When the (11-20) surface of Cd4HgSe5 (space group R3m) (4.3 Å film) is calculated with DFT-r2SCAN, the average nearest-neighbor distance is 2.581 Å, the geometric slab thickness excluding atomic radii is 2.680 Å and the shortest interatomic distance is 2.580 Å.
We ran DFT-HSE06 on Nb1 O4 V1(0 0 1) surface (space group C2/m, no. 12) (18.7 Å thin film) and found that its average nearest-neighbor distance is 1.886 Å, its geometric slab thickness excluding atomic radii is 17.32 Å and its shortest interatomic distance is 1.778 Å.
When Al2 Ca2 Ga1(0 1 0) surface (space group C2/m, no. 12) (8.9 Å thin film) is calculated with DFT-r2SCAN, the average nearest-neighbor distance is 2.826 Å, the geometric slab thickness excluding atomic radii is 7.054 Å and the shortest interatomic distance is 2.555 Å.
We ran DFT-r2SCAN on Bi1 In2 Sb1(1 1 0) surface (space group I-42d, no. 122) (4.7 Å thin film) and found that its average nearest-neighbor distance is 2.830 Å, its geometric slab thickness excluding atomic radii is 3.175 Å and its shortest interatomic distance is 2.799 Å.
We ran DFT-HSE06 on the (100) surface of Hg3Zn2Te5 (space group C2) (5.0 Å film) and found that its average nearest-neighbor distance is 2.617 Å, its geometric slab thickness excluding atomic radii is 4.589 Å and its shortest interatomic distance is 2.513 Å.
When the (11-20) surface of CdZn2Se3 (space group P3m1) (6.1 Å film) is calculated with DFT-r2SCAN, the average nearest-neighbor distance is 2.440 Å, the geometric slab thickness excluding atomic radii is 4.720 Å and the shortest interatomic distance is 2.381 Å.
When Hf4 In5 Mg1(1 0 1) surface (space group P4/mmm, no. 123) (9.2 Å thin film) is calculated with DFT-r2SCAN, the average nearest-neighbor distance is 3.004 Å, the geometric slab thickness excluding atomic radii is 8.301 Å and the shortest interatomic distance is 2.889 Å.
When C4 Mo1 Ti3(1 0 0) surface (space group I4/mmm, no. 139) (10.7 Å thin film) is calculated with DFT-r2SCAN, the average nearest-neighbor distance is 2.091 Å, the geometric slab thickness excluding atomic radii is 8.712 Å and the shortest interatomic distance is 1.958 Å.
We ran DFT-HSE06 on Cd2 Hg1 S2 Se1(1 0 0) surface (space group Cmc21, no. 36) (18.9 Å thin film) and found that its average nearest-neighbor distance is 2.536 Å, its geometric slab thickness excluding atomic radii is 17.25 Å and its shortest interatomic distance is 2.453 Å.
We ran DFT-r2SCAN on Ag1 Sc1 Zn2(1 1 0) surface (space group Fm-3m, no. 225) (18.0 Å thin film) and found that its average nearest-neighbor distance is 2.737 Å, its geometric slab thickness excluding atomic radii is 16.11 Å and its shortest interatomic distance is 2.675 Å.
We ran DFT-r2SCAN on Hg1 S1 Sn1(11-20) surface (space group P3m1, no. 156) (9.9 Å thin film) and found that its average nearest-neighbor distance is 2.675 Å and its shortest interatomic distance is 2.554 Å.
We ran DFT-r2SCAN on Sc3 Se2 Si1(0 1 0) surface (space group C2/c, no. 15) (11.4 Å thin film) and found that its average nearest-neighbor distance is 2.668 Å, its geometric slab thickness excluding atomic radii is 9.907 Å and its shortest interatomic distance is 2.612 Å.